Simulation summary

crystal	symmetry	functional	result
cubic Hf$_3$ScCN$_3$	Pm$\bar{3}$m, #221	anisotropic Eliashberg theory in PBEsol	superconducting transition temperature from anisotropic Eliashberg theory 0.7 K
MoP	P-6m2	DFT-PBEsol	ρ$_{el}$-ph (T = 300 K, lowest-resistivity direction) 8.30 μΩ·cm; ρ$_{max}$/ρ$_{min}$ over crystal directions 1.39; line resistivity at 8 nm linewidth and 300 K (square cross-section) 16.4 μΩ·cm